Calculated properties

orthorhombic Ca2MgS3(001) [Immm], thickness t = 11.6 Å by HSE → average nearest-neighbor distance ⟨d_NN⟩ 2.669 angstrom, z_max − z_min of the slab's atomic positions 9.578 angstrom, minimum nearest-neighbour distance 2.578 angstrom
rhombohedral ScAlCl6 [R3], nanosheet, 2-layer stack by r²SCAN+D3(BJ) → average nearest-neighbor distance ⟨d_NN⟩ 2.347 angstrom, vertical height h between the lowest and highest atoms 8.590 angstrom, mean interlayer distance 5.865 angstrom
hexagonal BaCuBi(11-20) [P-6m2], thickness t = 4.6 Å by r²SCAN → average nearest-neighbor distance ⟨d_NN⟩ 2.774 angstrom, z_max − z_min of the slab's atomic positions 2.685 angstrom, minimum nearest-neighbour distance 2.548 angstrom
orthorhombic PdNiGeSi(010) [Pmc21], thickness t = 5.9 Å by r²SCAN → average nearest-neighbor distance ⟨d_NN⟩ 2.342 angstrom, z_max − z_min of the slab's atomic positions 4.792 angstrom, minimum nearest-neighbour distance 2.297 angstrom
Y3RhNi [P21/m], (110) surface, 13.7 Å film by r²SCAN → average nearest-neighbor distance ⟨d_NN⟩ 2.699 angstrom, z_max − z_min of the slab's atomic positions 13.19 angstrom, minimum nearest-neighbour distance 2.273 angstrom
AuIn8Bi2, thin (100)-oriented layer, slab thickness of about 8 Å, indexed in the ordered cell, In atoms nearest the surface replaced with Ag by GGA-PBEsol → average nearest-neighbor distance ⟨d_NN⟩ 2.953 angstrom, vertical height h between the lowest and highest atoms 5.008 angstrom, nearest-neighbour distance from a substitution site to the rest of the slab 2.895 angstrom
V7Co6, thin (10-11)-oriented layer, ~8 Å thick, outermost Co replaced by Fe by GGA-PBEsol (remark: doubtful: the cells may differ in a second way, such as a distortion that only some of them made, so their differences needn't come from the stated change) → average nearest-neighbor distance ⟨d_NN⟩ 2.332 angstrom, vertical height h between the lowest and highest atoms 7.321 angstrom, nearest-neighbour distance from a substitution site to the rest of the slab 2.239 angstrom
cubic PdNiZnIn(110) [F-43m], thickness t = 6.5 Å by r²SCAN → average nearest-neighbor distance ⟨d_NN⟩ 2.584 angstrom, z_max − z_min of the slab's atomic positions 4.916 angstrom, minimum nearest-neighbour distance 2.487 angstrom
monoclinic LiSO3F (lithium fluorosulfonate) [C2/m], nanosheet, 1L by r²SCAN+rVV10 → average nearest-neighbor distance ⟨d_NN⟩ 1.536 angstrom, vertical height h between the lowest and highest atoms 5.879 angstrom, lattice parameter along the a axis 7.374 angstrom, cell length b 8.349 angstrom
tetragonal BaYPt2(110) [P4/mmm], thickness t = 10.1 Å by r²SCAN → average nearest-neighbor distance ⟨d_NN⟩ 2.941 angstrom, z_max − z_min of the slab's atomic positions 8.419 angstrom, minimum nearest-neighbour distance 2.786 angstrom
rhombohedral Zr6RuIn(10-10) [R-3], thickness t = 4.7 Å by r²SCAN → average nearest-neighbor distance ⟨d_NN⟩ 2.739 angstrom, z_max − z_min of the slab's atomic positions 2.569 angstrom, minimum nearest-neighbour distance 2.579 angstrom
tetragonal YIrPtSi2(100) [P4/nmm], thickness t = 4.1 Å by r²SCAN → average nearest-neighbor distance ⟨d_NN⟩ 2.484 angstrom, z_max − z_min of the slab's atomic positions 2.417 angstrom, minimum nearest-neighbour distance 2.331 angstrom
orthorhombic La3PAs2(001) [Immm], thickness t = 12.9 Å by r²SCAN → average nearest-neighbor distance ⟨d_NN⟩ 2.966 angstrom, z_max − z_min of the slab's atomic positions 10.74 angstrom, minimum nearest-neighbour distance 2.884 angstrom
orthorhombic Ta2NbWRu2(100) [Cmmm], thickness t = 6.7 Å by r²SCAN → average nearest-neighbor distance ⟨d_NN⟩ 2.687 angstrom, z_max − z_min of the slab's atomic positions 4.489 angstrom, minimum nearest-neighbour distance 2.597 angstrom
monoclinic PdAgF4(001) [P21/c], thickness t = 5.6 Å by r²SCAN → average nearest-neighbor distance ⟨d_NN⟩ 1.997 angstrom, z_max − z_min of the slab's atomic positions 4.180 angstrom, minimum nearest-neighbour distance 1.949 angstrom
Ag2Sn, (100) film, about 7 Å thick, with In for the outermost Sn by GGA-PBEsol → average nearest-neighbor distance ⟨d_NN⟩ 2.819 angstrom, vertical height h between the lowest and highest atoms 5.257 angstrom, nearest-neighbour distance from a substitution site to the rest of the slab 2.810 angstrom
tetragonal ScHfTi2Sb2(100) [I4mm], thickness t = 7.9 Å by r²SCAN → average nearest-neighbor distance ⟨d_NN⟩ 2.837 angstrom, z_max − z_min of the slab's atomic positions 6.633 angstrom, minimum nearest-neighbour distance 2.738 angstrom
monoclinic CdPSe2S [C2/m], nanosheet, 2-layer stack by HSE06+D3 → average nearest-neighbor distance ⟨d_NN⟩ 2.231 angstrom, vertical height h between the lowest and highest atoms 10.46 angstrom, mean interlayer distance 6.882 angstrom
cubic PtBiS(001) [P213], thickness t = 9.4 Å by r²SCAN → average nearest-neighbor distance ⟨d_NN⟩ 2.510 angstrom, z_max − z_min of the slab's atomic positions 8.086 angstrom, minimum nearest-neighbour distance 2.389 angstrom
orthorhombic K2Ag2GeS4(001) [Fddd], thickness t = 5.2 Å by HSE → average nearest-neighbor distance ⟨d_NN⟩ 2.499 angstrom, z_max − z_min of the slab's atomic positions 2.923 angstrom, minimum nearest-neighbour distance 2.233 angstrom
cubic HfGe(001) [Fm-3m], thickness t = 21.5 Å by r²SCAN → average nearest-neighbor distance ⟨d_NN⟩ 2.679 angstrom, z_max − z_min of the slab's atomic positions 19.30 angstrom, minimum nearest-neighbour distance 2.614 angstrom
tetragonal Ti2MoAl(110) [P4/mmm], thickness t = 13.7 Å by r²SCAN → average nearest-neighbor distance ⟨d_NN⟩ 2.689 angstrom, z_max − z_min of the slab's atomic positions 11.69 angstrom, minimum nearest-neighbour distance 2.613 angstrom
Sc5SbSe5, thin (100)-oriented layer, slab thickness of about 12 Å, indexed in the ordered cell, Sc atoms nearest the surface replaced with In by GGA-PBEsol → average nearest-neighbor distance ⟨d_NN⟩ 2.661 angstrom, vertical height h between the lowest and highest atoms 10.79 angstrom, nearest-neighbour distance from a substitution site to the rest of the slab 2.776 angstrom
MgLaPd2Al [P4/nmm], (100) surface, 8.5 Å film by r²SCAN → average nearest-neighbor distance ⟨d_NN⟩ 2.657 angstrom, z_max − z_min of the slab's atomic positions 6.806 angstrom, minimum nearest-neighbour distance 2.469 angstrom
rhombohedral ordered Cd0.25Hg0.75S0.5Te0.5(11-20) [R3m], thickness t = 4.4 Å by r²SCAN → average nearest-neighbor distance ⟨d_NN⟩ 2.588 angstrom, z_max − z_min of the slab's atomic positions 3.139 angstrom, minimum nearest-neighbour distance 2.473 angstrom
orthorhombic Co2Ni3As2(010) [Ibam], thickness t = 11.0 Å by r²SCAN → average nearest-neighbor distance ⟨d_NN⟩ 2.301 angstrom, z_max − z_min of the slab's atomic positions 10.46 angstrom, minimum nearest-neighbour distance 2.242 angstrom
Nb2CoAl3, thin (10-10)-oriented layer, slab thickness of about 13 Å, indexed in the ordered cell, Al atoms nearest the surface replaced with Ru by GGA-PBEsol → average nearest-neighbor distance ⟨d_NN⟩ 2.529 angstrom, vertical height h between the lowest and highest atoms 11.77 angstrom, nearest-neighbour distance from a substitution site to the rest of the slab 2.375 angstrom
monoclinic AgZnGaTe3(010) [Cm], thickness t = 10.8 Å by HSE → average nearest-neighbor distance ⟨d_NN⟩ 2.623 angstrom, z_max − z_min of the slab's atomic positions 9.525 angstrom, minimum nearest-neighbour distance 2.539 angstrom
tetragonal UOSe (uranium oxyselenide) [P4/nmm], (100) surface, thickness t = 3.8 Å by GGA-PBEsol → average nearest-neighbor distance ⟨d_NN⟩ 2.431 angstrom, z_max − z_min of the slab's atomic positions 2.983 angstrom, minimum nearest-neighbour distance 2.231 angstrom
RuCo3Cu [R3m], (11-20) surface, 5.1 Å film by GGA-PBEsol → average nearest-neighbor distance ⟨d_NN⟩ 2.370 angstrom, z_max − z_min of the slab's atomic positions 3.685 angstrom, minimum nearest-neighbour distance 2.313 angstrom
hexagonal Cu2Sn3(0001) [P63/mmc], thickness t = 18.8 Å by r²SCAN → average nearest-neighbor distance ⟨d_NN⟩ 2.634 angstrom, z_max − z_min of the slab's atomic positions 17.27 angstrom, minimum nearest-neighbour distance 2.506 angstrom
NbW2Mo [Fm-3m], (110) surface, 11.2 Å film by r²SCAN → average nearest-neighbor distance ⟨d_NN⟩ 2.706 angstrom, z_max − z_min of the slab's atomic positions 9.120 angstrom, minimum nearest-neighbour distance 2.680 angstrom